| Compound | Space group | Theory | Result |
|---|---|---|---|
| Pd14CuAs | #38 | r2SCAN | average Bader volume per Pd atom 15.1 Å³; average Bader volume per Cu atom 11.0 Å³; average Bader volume per As atom 14.2 Å³ |
| Y6MgSn2S14 | #143 | r2SCAN | average Bader volume per Y atom 14.7 Å³; average Bader volume per Mg atom 5.4 Å³; average Bader volume per Sn atom 16.2 Å³; average Bader volume per S atom 27.3 Å³ |
| Sr2MgRh4P3 | #115 | r2SCAN | average Bader volume per Sr atom 16.4 Å³; average Bader volume per Mg atom 5.8 Å³; average Bader volume per Rh atom 20.0 Å³; average Bader volume per P atom 18.1 Å³ |
| La3Ag2In9 | #71 | r2SCAN | average Bader volume per La atom 25.5 Å³; average Bader volume per Ag atom 23.0 Å³; average Bader volume per In atom 26.5 Å³ |